{"formula": "the reaction SiI2N(CH3)2* → N(CH3)2* + SiI2* on Mo/Si-terminated tetragonal MoSi2(110)", "xc": "harmonic transition-state theory on r2SCAN+rVV10//rev-vdW-DF2", "remark": "the same calculation in rev-vdW-DF2 missed its lab check on barriers; an adsorbate has partly split; the barrier may be far too high, as the path may not begin at the reactant's lowest pose", "lg(k_fwd/s⁻¹) at 200 °C": -3.0, "lg(k_fwd/s⁻¹) at 300 °C": -0.3, "lg(k_fwd/s⁻¹) at 400 °C": 1.6}
{"formula": "the gas-phase abstraction Ta(CH3)3Cl2 + F → Ta(CH2)(CH3)2Cl2 + HF", "xc": "ωB97M-V//ωB97X-D3(BJ)", "remark": "this method missed its lab check on transition metals' reaction enthalpies", "ΔH_rxn at 298 K [kJ mol⁻¹]": -153.7, "free enthalpy of reaction ΔrG at 100 °C and 1 bar [kJ mol⁻¹]": -165.7, "free enthalpy of reaction ΔrG at 200 °C and 1 bar [kJ mol⁻¹]": -169.1, "free enthalpy of reaction ΔrG at 300 °C and 1 bar [kJ mol⁻¹]": -172.6, "free enthalpy of reaction ΔrG at 400 °C and 1 bar [kJ mol⁻¹]": -176.1}
{"formula": "Ge", "sg": "Fd-3m", "case": "Ti on Ge's site at the 30° Shockley partial, Burgers vector 1/6⟨112⟩, line along ⟨110⟩, glide plane (111), core structure: glide set, with its core atoms paired along the line, one defect per 16.1 Å of line", "xc": "DFT-r2SCAN", "d_min(Ti–X) in bulk, X = any neighboring atom, charge state -1 [Å]": 2.51, "net charge on the titanium atom from Löwdin population analysis, for the bulk defect with total charge -1 [e]": 0.87, "local magnetic moment of Ti in the bulk host, charge state -1 (Hirshfeld partitioning) [Bohr magnetons]": 0.84}
{"formula": "hydroxylated α-cristobalite SiO2(101) (single silanols, 4.9 OH/nm²)", "case": "reaction O-SiH2(NMe2)* + H2O → O-SiH2(OH)* + HNMe2 (co-reactant's ligand exchange; following O-H* + SiH2(NMe2)2 → O-SiH2(NMe2)* + HNMe2; the grafted Si is bonded to one O of the surface), cell area 1.63 nm²", "xc": "HSE06-D3(BJ)//r2SCAN+rVV10", "remark": "not checked against measurements", "ΔE_ads of the pre-reaction complex (negative when bound) [eV]": -0.69, "final-state energy with the by-product desorbed, referenced to the isolated reactants [eV]": -0.02, "energy of the separated products relative to the separated reactants for the best site identified [eV]": -0.42, "relative energy of the adsorbed product state before desorption (separated reactants = 0) [eV]": -0.70, "desorption energy E_des of the gaseous product [eV]": 0.68}
{"formula": "amorphous In-Ga mixed oxide with a molar In-to-Ga ratio of 3:1", "case": "O atom (bonded to 3 In at 2.08 to 2.16 Å), pristine structure from quench run 7", "xc": "HSE06 on r2SCAN geometries", "remark": "such values missed their lab check; a learned potential made the glass", "¹⁷O C_Q [MHz]": 4.90}
{"formula": "4H-silicon carbide", "case": "gallium–vacancy defect pair (Ga_Si–V_C), 4H polytype, charge 0, spin 1/2, on the hexagonal site of Si and the quasi-cubic site of C, about Cs symmetry, nucleus: Si with 3 C at 1.87 to 1.89 Å, with the most spin", "xc": "DFT-HSE06", "remark": "the isotropic part lacks core polarization", "isotropic ²⁹Si hyperfine parameter A_iso [MHz]": -394, "²⁹Si anisotropic HFCC A_aniso (A∥ = A_iso + 2A_aniso) [MHz]": -47.7}
{"formula": "initially bare Si0.5Ge0.5(100), with buckled dimers (p(2×2)), after adsorbing 6.5 Cl per nm²", "case": "removal of one surface atom as SiCl4(g), 1.23 nm² cell", "xc": "RPBE//r2SCAN+rVV10", "remark": "not checked against measurements; an upper bound; one random arrangement of the alloy", "ΔE_rem (minimum over sites found, any ligands supplied by the surface) [eV]": 1.58}
{"formula": "amorphous indium gallium zinc oxide with an atomic ratio of In:Ga:Zn = 1:2:1", "case": "O atom (of a hydroxyl; neighbours Ga at 1.87 Å (which has 4 O), Zn at 2.28 Å (3 O), In at 2.41 Å (6 O); H at 0.973 Å; 0.97 Å from the defect) at interstitial H (charge -1; as a hydroxyl; nearest metals Zn at 2.2 Å, Ga at 2.2 Å, In at 2.7 Å, Zn at 2.8 Å and Ga at 3.1 Å)", "xc": "HSE06 ΔSCF on r2SCAN geometries", "remark": "a learned potential made the glass; metals trap two of the electrons, and in HSE06 such forms are almost never as stable as charge +1; without the cell's charged background, about 0.2 eV higher per unit of positive charge", "O 1s core-level binding energy shift relative to the O average in the defect-free film [eV]": 1.24}
{"formula": "niobium trialuminide", "sg": "I4/mmm, #139", "case": "vacancy-mediated nickel diffusion, Al-site substitutional–vacancy pair, vacancy also on the Al site", "xc": "optB86b-vdW on r2SCAN geometries", "remark": "not checked against measurements; activation energies built on it missed their lab check", "migration energy in the (001) plane [eV]": 1.71, "upper limit on the migration energy for diffusion in all three dimensions [eV]": 1.73, "energy of the highest solute–vacancy exchange transition state above the lowest-energy solute–vacancy pair [eV]": 1.71}
{"formula": "aqueous oxidation of the Ge-Ge bond of GeH3-GeH3 (a cluster model of germanium) by H2O2 with HCl", "case": "one-step oxidation by 1 molar preassociated etchant with 3 added explicit waters", "xc": "ωB97M-V/SMD//B3LYP-D4", "remark": "this method missed its lab check; probably too high, as this functional overestimates saddles with a long O-O bond; ωB97M-V's barriers for Ge and SiGe are far above those from measured etch rates", "gas-phase electronic component of the free-energy barrier at 25 °C [kJ mol⁻¹]": 88.6, "ΔΔG‡_solv (continuum model, 25 °C) [kJ mol⁻¹]": 20.9, "zero-point vibrational energy (ZPVE) contribution to the Gibbs energy of activation at 25 °C [kJ mol⁻¹]": -3.0, "thermal enthalpy contribution to the Gibbs free energy of activation at 25 °C [kJ mol⁻¹]": 2.8, "-TΔS term in the Gibbs free energy barrier at 25 °C [kJ mol⁻¹]": 43.4}
{"formula": "an extra Mo atom in hydrogenated amorphous silicon nitride (SiN:H) with 20% H", "case": "mean over cells' lowest sites", "xc": "r2SCAN+rVV10 on r2SCAN geometries", "remark": "not checked against measurements; the glass is a bond-switching model; the guest binds to a flaw of the glass in some cells", "E(3+/1+) - E_VBM [eV]": 0.46}
{"formula": "amorphous indium gallium zinc oxide with an atomic ratio of In:Ga:Zn = 1:4:1", "case": "O atom (bonded to 2 Ga and 1 Zn; 3.20 Å from the defect) at an O vacancy holding one H (charge +1; as H on metal; the missing O was bonded to 1 In, 2 Ga and 1 Zn; nearest metals Ga at 1.8 Å, Zn at 2.1 Å, Ga at 2.3 Å, In at 2.4 Å and Ga at 3.5 Å)", "xc": "DFT-r2SCAN", "remark": "such values missed their lab check; a learned potential made the glass", "¹⁷O C_Q [MHz]": 4.23, "asymmetry parameter of the nuclear quadrupole interaction": 0.73}
{"formula": "zinc-blende CdTe", "sg": "F-43m", "case": "Br on Te's site", "xc": "r2SCAN+rVV10 with HSE06 band edges + a hydrogenic model with r2SCAN's band mass", "remark": "spin-orbit coupling matters here, and is left out; this method missed its lab check", "E(1+/0) - E_VBM [eV]": 1.56, "E_CBM - E(1+/0) [eV]": 0.01, "measured": "CdTe (F-43m): defect level below the conduction band = 26 meV (for Br, donor, Br on Te site, halogen-compensated semi-insulating, transient EBC drift mobility), defect level below the conduction band = 26 meV (for Br, donor, halogen on Te site, electron trap depth, transient EBC)"}
{"formula": "the third transition state in the aqueous cleavage of the Si-O bond of Si(C6H5)(OH)2-OSiH3 (a cluster model of a low-k film or a silane's monolayer) by H3PO4", "case": "3 further explicit waters, etchant at 1 mol/L, associative path; at this point: Si-O breaks", "xc": "ωB97M-V/SMD//B3LYP-D4", "Wiberg index of the scissile Si–O bond to the leaving group": 0.19, "q_IAO(central Si) [e]": 1.80, "IAO charge on the leaving O [e]": -0.87}
{"formula": "hafnium silicate", "sg": "I4_1/amd, #141", "case": "copper substitutional on hafnium (Cu_Hf)", "xc": "r2SCAN with HSE06 band edges", "remark": "less sure for a partly filled d or f shell; the host's gap may be too narrow; this method missed its lab check", "E(1-/2-) - E_VBM [eV]": 2.13, "E_CBM - E(1-/2-) [eV]": 5.11}
{"formula": "amorphous Ga-Zn mixed oxide with a molar Ga-to-Zn ratio of 1:5", "case": "O atom (bonded to 1 Ga and 3 Zn at 1.89 to 2.25 Å), pristine structure from quench run 3", "xc": "HSE06 on r2SCAN geometries", "remark": "such values missed their lab check; a learned potential made the glass; the sign means little, as η is near 1", "¹⁷O C_Q [MHz]": -2.92}
{"formula": "Si(110) surface with each topmost Si atom bonded to one H atom", "case": "etch step (*Si)(*SiH)2Si• + CF3I(g) → (*Si)(*SiH)2SiI + CF3(g) (the dangling bond taking I from CF3I), cell area 1.25 nm²", "xc": "r2SCAN+rVV10", "remark": "its k-points omit Γ, so the gap may be too wide; the saddle may be that of another motion", "calculated transition-state bandgap of the thin slab with surface states [eV]": 1.17}
{"formula": "amorphous In-Ga mixed oxide with a molar In-to-Ga ratio of 1:5", "case": "O atom (neighbours Ga at 1.84 Å (which has 4 O), In at 2.13 Å (5 O), In at 2.18 Å (6 O); 2.51 Å from the defect) at an O vacancy (charge 0; the missing O was bonded to 1 In and 2 Ga; nearest metals Ga at 1.5 Å, Ga at 1.7 Å, In at 2.2 Å, Ga at 3.5 Å and Ga at 3.6 Å)", "xc": "r2SCAN with half a core hole", "remark": "such values missed their lab check; a learned potential made the glass", "E_onset(with defect) − E_onset(without defect) for the same atom's O K-edge absorption [eV]": -0.64, "O K-edge absorption centroid shift relative to the same atom without the defect [eV]": -0.28}
{"formula": "β-Ga2O3", "sg": "C2/m", "case": "Cd on Ga's site, charge +1, spin 1, on the Ga site with 6 O at a mean 2.00 Å, about Cs symmetry", "xc": "DD-PBE0 on HSE06 geometries", "spin population summed over all Cd atoms [electrons]": 0.18, "spin population summed over all Ga atoms [electrons]": -0.03, "spin population summed over all O atoms [electrons]": 1.85}
{"formula": "c-boron nitride", "case": "silicon–vacancy defect pair (Si_B–V_N), charge 0, spin 1, about C3v symmetry, nucleus: B with 4 N at 1.56 to 1.58 Å, 4.66 Å from the atom with the most spin, mean of 3 alike", "xc": "DD-PBE0 on HSE06 geometries", "isotropic component of the boron-11 hyperfine interaction [MHz]": 2.99, "axial part b of the boron-11 hyperfine tensor (where A∥ = a + 2b) [MHz]": 0.53, "e²qQ/h for ¹¹B [MHz]": 0.14, "spin density integrated over the atom's Voronoi cell [electrons]": 0.005}
{"formula": "elementary step CC(O)CHC(O)O* + * → OC(O)CHCO* + C* on Rh(100)", "xc": "RPBE//rev-vdW-DF2", "activation energy (Ea) relative to the adsorbed reactant state [eV]": 1.01}
{"formula": "amorphous In-Ga-Zn oxide (In:Ga:Zn = 10:1:1)", "case": "O atom (bonded to 2 In and 1 Ga; to 3 In and 1 Ga without the defect; 3.24 Å from the defect) at an O vacancy (charge 0; the missing O was bonded to 3 In; nearest metals In at 2.1 Å, In at 2.2 Å, In at 2.8 Å, In at 3.6 Å and In at 3.6 Å)", "xc": "DFT-r2SCAN", "remark": "such values missed their lab check; a learned potential made the glass; it may ionize in a larger cell; includes a lasting rearrangement of the glass", "¹⁷O C_Q [MHz]": 5.45, "asymmetry parameter of the nuclear quadrupole interaction": 0.12}
{"formula": "clean Cu2O(111) slab", "case": "reaction Cu* + CF3COOH(g) → Cu vacancy holding 1 H + Cu(CF3COO)(g) at a top Cu atom (originally bonded to 1 O), 1.24 nm² supercell", "xc": "HSE06-D3(BJ)//r2SCAN+rVV10", "remark": "r2SCAN+rVV10 missed its lab check on which materials etch; its electronic state is in doubt", "net reaction energy per atom removed [eV]": 2.92}
{"formula": "isolated TiO2(001) slab of 2 cation planes built from the α-PbO2-like Pbcn phase", "case": "indexed with a = 4.5 Å, b = 5.5 Å, c = 4.9 Å, no adsorbates", "xc": "one-shot HSE06 on r2SCAN+rVV10 orbitals and geometries", "remark": "not checked against measurements; the film left that phase as it relaxed, and what it became depends on the search", "surface excess energy per unit area relative to the parent crystal, averaged over both sides [J/m²]": 0.780}
{"formula": "ordered Mg0.5Zn0.5Se", "sg": "P-4m2, #115", "case": "molybdenum substitutional on magnesium (Mo_Mg), alloy with ordered site occupancies, growth conditions best suited to forming the defect, μ_Mo − μ_Mo(elemental) = 0 eV, μ_Mg − μ_Mg(elemental) = -1.81 eV", "xc": "r2SCAN+rVV10 with HSE06 band edges", "remark": "not checked against measurements", "formation energy in the +2 charge state with the Fermi level at the valence band maximum [eV]": -0.29, "formation energy in the +1 charge state with the Fermi level at the valence band maximum [eV]": 0.91, "formation energy in the 0 charge state with the Fermi level at the valence band maximum [eV]": 3.28, "formation energy in the -1 charge state with the Fermi level at the valence band maximum [eV]": 5.50, "formation energy with the Fermi level at midgap [eV]": 2.38}
{"formula": "HCl attack on a ScCl2(H2O)-NHSc(OH)2(H2O) cluster representing ScN with Sc–N bond rupture in aqueous medium", "case": "via initial addition of the incoming ligand to the metal, 1 M etchant as a preformed complex, 3 added explicit waters", "xc": "ωB97M-V/SMD//B3LYP-D4", "remark": "this method missed its lab check; the metal has fewer neighbors than in many solids, so may react far more easily than its film; the metal may hold too few waters; ωB97M-V's barriers on metals are below measured ones; forms with a further bridge, which can be much lower, were left out", "gas-phase electronic component of the free-energy barrier at 25 °C [kJ mol⁻¹]": 5.3, "ΔΔG‡_solv (continuum model, 25 °C) [kJ mol⁻¹]": 73.1, "zero-point vibrational energy (ZPVE) contribution to the Gibbs energy of activation at 25 °C [kJ mol⁻¹]": -9.9, "thermal enthalpy contribution to the Gibbs free energy of activation at 25 °C [kJ mol⁻¹]": -2.6, "-TΔS term in the Gibbs free energy barrier at 25 °C [kJ mol⁻¹]": 5.6}
{"formula": "Mo(110) with no preadsorbed species", "case": "band of the Mo-F stretch of F bonded to Mo and W (mixed with the W-F stretch of F bonded to Mo and W; 2 modes per cell) at the reacting site after the step WF4* → WF3* + F* (earlier: WF6 dissociates at its bond to F, then the fragment gives F to the face), 1.1 nm² surface cell", "xc": "DFT-PBEsol", "remark": "such values missed their lab check in r2SCAN+rVV10; the product may have lower forms", "ω_harm (intensity-weighted mean) [1/cm]": 353}
{"formula": "interstitial H near the SiO2/Si(111) interface", "case": "z = 2.0 Å into a-SiO2 (z = 0 at interface 1), nearest bonded atoms 1 O at q = +1 and 1 Si at q = -1", "xc": "DFT-HSE06", "remark": "one site in one model; its rebonding leaves an atom further out short of a bond; the defect moves or rebonds away from this site", "total spin magnetic moment (q = 0) [Bohr magnetons]": 1, "minimum bond length at the H atom (H–H bond), charge state 0 [Å]": 0.745, "partial charge of the hydrogen atom from intrinsic atomic orbitals, charge state 0 [e]": 0.00, "maximum on-site spin moment from Hirshfeld partitioning, on Si, charge state 0 [Bohr magnetons]": 0.56}
{"formula": "gaseous Ni(EtCp)(SiH3)", "xc": "ωB97M-V//ωB97X-D3(BJ)", "ground-state spin multiplicity (2S+1)": 3}
{"formula": "protonolysis reaction Si(CH3)4(g) + HBr(g) → SiBr(CH3)3(g) + CH4(g)", "xc": "r2SCAN-D4//ωB97X-D3(BJ)", "remark": "the same calculation in ωB97M-V missed its lab check on activation energies", "activation enthalpy at 298 K relative to the separated reactants on the singlet surface [kJ mol⁻¹]": 124.0}
{"formula": "reaction AlH(CH3)2* → Al(CH3)2* + H* on Al/Sc-terminated Al3Sc(111) precovered with 2.5 (MeCp) per nm²", "case": "supercell area of 2.03 nm²", "xc": "RPBE//rev-vdW-DF2", "remark": "the surface itself rearranges; the layer rearranges into a higher form than its reference, and a lower one may exist; may include a further rebuilding of the surface", "activation energy (Ea) relative to the adsorbed reactant state [eV]": 0.12, "reverse barrier height, Eb,rev, from products at infinite separation on the surface [eV]": 0.29, "transition-state energy relative to the gas-phase reactant [eV]": 0.17}
{"formula": "zincite (zinc oxide)", "case": "silver–sodium defect pair (Ag_Zn–Na_Zn), lowest-energy structure taken separately for each charge", "xc": "DFT-HSE06", "remark": "not checked against measurements", "relaxation volume in charge state 0 [Å³]": 12.2, "strain derivative of the formation energy in charge state 0 under tensile biaxial strain in the (001) plane [meV/%]": -143, "strain derivative of the defect formation energy for uniaxial stress along [100] (tensile strain positive), charge state 0, minimum over defect orientations [meV/%]": -50, "strain derivative of the defect formation energy for uniaxial stress along [100] (tensile strain positive), charge state 0, maximum over defect orientations [meV/%]": -21}